palladium interstitial in amorphous Ta75Si25, largest-void insertion with ionic relaxation, mean of the per-site values; PBEsol on r²SCAN geometries (remark: not checked against measurements; a learned potential made the glass); solution energy with respect to elemental bulk Pd 0.45 eV